Calculated properties

compound; symmetry; case; functional; remark; result
bixbyite In2O3; Ia-3; N on O's site next to Sn on In's site, charge +1, spin 1/2, on the In site with 6 O at a mean 2.18 Å, about C1 symmetry, nucleus: Sn with 5 O at 2.07 to 2.11 Å and 1 N at 2.12 Å, part of the defect, 2.12 Å from the atom with the most spin; DD-PBE0 on HSE06 geometries; the isotropic part lacks core polarization; "isotropic ¹¹⁹Sn hyperfine coupling constant A_iso 342 MHz; ¹¹⁹Sn dipolar hyperfine coupling T (A∥ = a_iso + 2T) 7.98 MHz"
interstitial hydrogen in amorphous indium silicon oxide (In:Si = 14:1); -; independent structural model 5 with 152 atoms; DD-PBE0; "a learned potential made the glass; not checked against measurements"; "thermodynamic transition level (+1/-1) below EC (most favorable site per charge state, only hydride configurations at q = -1) -1.17 eV; CTL (+1/-1) depth from the CBM, most stable site at each charge -0.77 eV"